Calculations on RbMnRhCl6 (P312) with r2SCAN+U+rVV10 yield a mean spins with what they induce (Mn) of 5 μB.